Calculated properties

Crystal, Symmetry, Method, Remark, Formation energy [eV per atom]
Al5 N6 Sc1, "P31m, No. 157", DFT-LDA, doubtful: it includes the strain energy of another functional's geometry, -1.7
Ge4 Mg1 O9, "C2, No. 5", r2SCAN+rVV10, -, -1.9
Na2La2SSe3, P3m1, vdW-DF-cx, -, -1.9
La1 Mg2 Pt4 Sc2 Y1, "C222, No. 21", DFT (PBEsol), -, -0.9
Mn3 O8 V2, "P-1, No. 2", vdW-DF-cx, doubtful: it includes the strain energy of another functional's geometry, -2.1
In1 Zn2 Zr1, "P4/mmm, No. 123", optB88-vdW, -, -0.3
Hf1 O1 Ti2, "Cmmm, No. 65", DFT (PBEsol), -, -1.5
AgLa2Y, P4mm, MACE-MPA-0 (machine-learned potential), -, -0.1